Calculated properties

HISS gives extra H atom at an interstitial site near the amorphous La2O3/amorphous SiO2 interface (1.6 Å into amorphous La2O3 from interface 1, bonded to 1 La + 1 O at charge +1 and to 3 La at charge -1, EF at the VBM of amorphous La2O3, vs H2 molecules) (remark: one site in one model; its depth differs with its charge; not checked against measurements) a formation energy (q = +1) of -3.56 eV.
PBEsol on HSE06 geometries gives osmium substituting for gallium (Os_Ga) in hexagonal gallium(III) nitride (charge 0, spin 1/2, about Cs symmetry, nucleus: Ga with 4 N at 1.94 to 1.97 Å, 3.32 Å from the atom with the most spin, mean of 2 alike) (remark: the isotropic part lacks core polarization) a ⁶⁹Ga isotropic hyperfine coupling of 41.7 MHz and a dipolar hyperfine coupling T(⁶⁹Ga) (A∥ = A_iso + 2T) of 1.42 MHz.
binary-encounter-Bethe (BEB) theory on Hartree-Fock orbitals with an ωB97M-V threshold predicts that gaseous Si(OMe)3(StBu) (name: (tert-butanethiolato)trimethoxysilane) (remark: this method missed its lab check) has a peak total electron-impact ionisation cross-section of 28.7 Å².
rev-vdW-DF2 predicts that the MoF5* + SiH3* → MoF4* + SiH3F* step on the (110) surface of Mo5Si3 with Si termination (remark: this method missed its lab check) has a ΔE‡ from the separately adsorbed reactants of 1.74 eV.
HSE06//r²SCAN+rVV10 predicts that the reaction O(surface) + F2(g) → 2 F(surface) + 1/2 O2(g) on initially bare rutile GeO2(110), after replacing 8.4 O per nm² by 2 F each (1.07 nm² cell) (remark: not checked against measurements; sensitive to the slab's thickness) has an average ΔE of reaction over the coverage range from zero to the present coverage of -4.00 eV.
DFT-r2SCAN gives He trapped at a vacancy in W in Pm-3n (the lowest of the inequivalent W sites, He next to 14 W) a d_min(He-W) of 2.40 Å and a distance from He to the nearest ideal W lattice site (vacant) of 0.00 Å.
r²SCAN with half a core hole predicts that an O atom (of a hydroxyl; neighbours In at 2.13 Å (which has 6 O), Ga at 2.20 Å (5 O), In at 2.25 Å (6 O); H at 0.974 Å; 0.97 Å from the defect) at interstitial H (charge +1; as a hydroxyl; nearest metals Ga at 2.2 Å, In at 2.6 Å, In at 2.6 Å, In at 2.7 Å and In at 2.7 Å) in a-InGaO (In:Ga = 3:1) (1 eV line broadening, absolute energy scale set by the measured peak of ZnO) (remark: such values missed their lab check; a learned potential made the glass) has a location of the 5th of 5 maxima in the O K-edge absorption cross-section of 546.3 eV.
DD-r²SCAN gives the carbon interstitial (C_i) in α-aluminium oxide in R-3c (lowest formation energy configuration for each q) (remark: a doubtful state; not checked against measurements) a (0/-) thermodynamic transition level above the valence band edge of 5.98 eV, a ∂(ε(0/-1) − E_VBM)/∂P of 3 meV/GPa and a pressure derivative of the (0/-1) level depth below the conduction-band minimum of 47 meV/GPa.
r²SCAN on r²SCAN+rVV10 geometries predicts that reacted AlMeCl2 (split into CH3Al (on Mo) and 2 × Cl (on Mo)) on bare Mo(110) slab (adsorbate coverage of 0.89 per nm²) (remark: other products may be lower) has an adsorbate-modified work function of 4.46 eV.
r²SCAN on r²SCAN+rVV10 geometries gives a C atom (in C6MoO5; bonded to O and Mo; C-O 1.15 Å, C-Mo 2.05 Å; one of 4 alike) of reacted Mo(CO)6 (split into C6MoO5 (on Si and Ti) and O (on Si and Ti)) on clean C54 TiSi2(001) surface (adsorbate coverage of 0.64 per nm²) (remark: the thin slab distorts; the surface is metastable, as it has a lower form; other products may be lower) a ground-state partial charge on C from Bader analysis of 0.73 e, a Bader atomic charge q(C) in the core-hole final state, hole charge counted of 0.11 e, a Bader electrons gained by the adsorbate upon core-hole creation (overestimates the charge transfer) of 0.84 and a spread of the C 1s initial-state shifts across like atoms (highest minus lowest) of 0.32 eV.
PBEsol ΔSCF on HSE06 geometries gives an O atom (bonded to 1 Si at 1.59 Å and 1 Hf at 1.99 Å with an angle of 141°; 4.6 Å from the defect's centre; 1.3 Å into the amorphous SiO2 from the interface) at an O vacancy (charge -1; spin moment 1 μB; 0.6 Å into the amorphous SiO2 from the interface) in a stack of (001)-oriented monoclinic HfO2 on amorphous SiO2 (remark: atoms' shifts narrowly missed their lab check; one small model of the interface; the mean of any spin-split line) an O 1s CLS vs. the same atom with the defect absent of -0.32 eV.
ωB97M-V/SMD//B3LYP-D4 predicts that the aqueous cleavage of the Si-O bond of SiF3-OSi(OH)3 (a cluster model of SiO2) by acid hydrolysis with H3O⁺ (2 further explicit waters, etchant at 1 mol/L, an alternative to the lowest path found, associative path) (remark: this method missed its lab check; probably too high, as the hydronium must stay beside the bond) has a Gibbs free energy barrier at 25 °C (largest rise from the reactants or any preceding minimum) of 73.9 kJ/mol.
binary-encounter-Bethe (BEB) theory on G0W0 levels//ωB97X-D3(BJ) gives gaseous Ti(C5Me5)(OMe) (name: methoxo(pentamethylcyclopentadienyl)titanium) (remark: not checked against measurements) an electron-impact ionization rate constant (Maxwellian EEDF, Te = 2 eV) of 2.3e-15 m³/s, an electron-impact ionization rate constant (Maxwellian EEDF, Te = 3 eV) of 1.2e-14 m³/s, an electron-impact ionization rate constant (Maxwellian EEDF, Te = 5 eV) of 6.1e-14 m³/s and an electron-impact ionization rate constant (Maxwellian EEDF, Te = 10 eV) of 2.8e-13 m³/s.
DFT-PBEsol gives diffusion of the pair of substitutional Cl and a vacancy on Si sites in bulk tetragonal MoSi2 (remark: the same calculation in r2SCAN missed its lab check) a barrier to migration of 1.41 eV.
LAK ΔSCF on r²SCAN geometries gives an O atom (bonded to 1 Hf at 1.97 Å and 2 Mo at 1.98 to 2.08 Å; 3.0 Å from the defect's centre; 1.3 Å outside the electrode's outer plane) at interstitial O (3.8 Å into the monoclinic HfO2(010) from the electrode's outer plane) in a stack of monoclinic HfO2(010) film with Mo(110) top and bottom electrodes and 5.6 × 10¹⁴ cm⁻² of extra oxygen (remark: atoms' shifts narrowly missed their lab check; one small model of the interface; includes a wider rearrangement of the stack; atoms move off their sites; the oxide's binding energies are probably too high) an O 1s BE (vs. EF, calibrated to one measured line) of 530.33 eV.
HSE06 ΔSCF gives an O atom (bonded to 3 Al at 1.77 to 1.94 Å; 2.4 Å from the defect's centre; 4.5 Å into the amorphous Al2O3 from the interface) at an O vacancy (charge +2; 3.3 Å into the amorphous Al2O3 from the interface) in a stack of amorphous Al2O3 on amorphous In3GaZn2O8 (remark: atoms' shifts narrowly missed their lab check; one small model of the interface; includes a wider rearrangement of the stack) an O 1s CLS vs. the same atom with the defect absent of 1.22 eV.